Calculations on Ti₂Pd₂Cu₂InGa (P4̄m2) with r2SCAN meta-GGA yield a real dielectric function ε1(633 nm) of 3.5 and an imaginary part of the dielectric function at 633 nm of 14. With r²SCAN+rVV10, we obtain for Zr2Te3 (C2/m) a real dielectric function ε1(633 nm) of 1.9 and an imaginary part of the dielectric function at 633 nm of 8.5. Calculations on Zr3N (R-3c) with r2SCAN meta-GGA yield a real dielectric function ε1(633 nm) of 1.1 and an imaginary part of the dielectric function at 633 nm of 22. With r2SCAN meta-GGA, we obtain for Sm3Tl5 (Cmcm) a real dielectric function ε1(633 nm) of -2.8 and an imaginary part of the dielectric function at 633 nm of 21.